First-principles data

Sr2MgP2 in Cmc21
functional: G0W0 from r2SCAN, before the exciton
one-shot GW bandgap before subtracting the exciton binding energy: 2.41 eV

LaNb3O6 in R32
functional: G0W0 from r2SCAN, before the exciton
one-shot GW bandgap before subtracting the exciton binding energy: 1.79 eV

NaMg2PCl2 in P-3m1, #164
functional: G0W0 from r2SCAN, before the exciton
one-shot GW bandgap before subtracting the exciton binding energy: 4.12 eV

alpha-lithium aluminium oxide
functional: G0W0 from r2SCAN, before the exciton
one-shot GW bandgap before subtracting the exciton binding energy: 10.10 eV

TlCaZrF7 in Cmcm, #63
functional: G0W0 from r2SCAN, before the exciton
one-shot GW bandgap before subtracting the exciton binding energy: 8.85 eV

Rb2Li2SnO4 in C2/m, #12
functional: G0W0 from r2SCAN, before the exciton
one-shot GW bandgap before subtracting the exciton binding energy: 5.20 eV

Li5TiP3 in Imm2, #44
functional: G0W0 from r2SCAN, before the exciton
one-shot GW bandgap before subtracting the exciton binding energy: 2.18 eV

LuGaN2 in P3m1
functional: G0W0 from r2SCAN, before the exciton
one-shot GW bandgap before subtracting the exciton binding energy: 2.94 eV

LiBa2B5O10 in P21/m
functional: G0W0 from r2SCAN, before the exciton
one-shot GW bandgap before subtracting the exciton binding energy: 7.91 eV

Cs2NaGaH6 in Fm-3m, #225
functional: G0W0 from r2SCAN, before the exciton
one-shot GW bandgap before subtracting the exciton binding energy: 3.14 eV

Lu2Hf4O11 in Cm, #8
functional: G0W0 from r2SCAN, before the exciton
one-shot GW bandgap before subtracting the exciton binding energy: 6.58 eV

Lu3RhO6 in R-3, #148
functional: G0W0 from r2SCAN, before the exciton
one-shot GW bandgap before subtracting the exciton binding energy: 4.00 eV

beta-SrCN2 in R-3m
functional: G0W0 from r2SCAN, before the exciton
one-shot GW bandgap before subtracting the exciton binding energy: 5.51 eV

Y(BH4)Br2 in C2/c, #15
functional: G0W0 from r2SCAN, before the exciton
one-shot GW bandgap before subtracting the exciton binding energy: 6.22 eV

phenakite-type dilithium tetrafluoroberyllate
functional: G0W0 from r2SCAN, before the exciton
one-shot GW bandgap before subtracting the exciton binding energy: 13.28 eV

LiAlSeBr2 in Cc, #9
functional: G0W0 from r2SCAN, before the exciton
one-shot GW bandgap before subtracting the exciton binding energy: 5.80 eV